According to G0W0 from r2SCAN, MgZn4O5 (I4/m) has a calculated Eg^G₀W₀ of 3.55 eV. In the lab, Zn0.8Mg0.2O (alloy, wurtzite, P63mc) shows an optical gap of 3.75 eV (film, 300 K, nominal composition, Mg fraction 0.1725 by EDX, Tauc plot of absorption).
According to HSE06+D3, HgGa4As4Se (R3m) has a ΔHf of -0.39 eV atom⁻¹.
At the r2SCAN+D4 level, NbSeS (P-3m1) shows a volume per atom of 21.2 A^3/atom.
At the r2SCAN level, ZrNb5C6 (C2/m) shows a ΔE_ads(CO) at the r²SCAN level of -0.813 eV.
At the HSE06 level, wurtzite-stannite copper zinc silicon selenide shows a magnetic moment of 0.00 Bohr magnetons per atom.
At the r2SCAN+rVV10 level, the (101) surface of Hf2Ge (I4/mcm) shows an E_vac − EF of 3.57 eV.
According to RPBE, the PtTe5 (0 0 1) surface (P2/m) (remark: relaxed again to a volume 10% larger than its try's) has a RPBE adsorption energy of O of 1.849 eV, a *OOH adsorption energy ΔE from RPBE of 4.47 eV and a difference in adsorption energy (O minus OOH) calculated with the RPBE functional of -2.62 eV.
According to r2SCAN, VMo2O6 (P4_2/mnm) has a compression modulus of 265 GPa.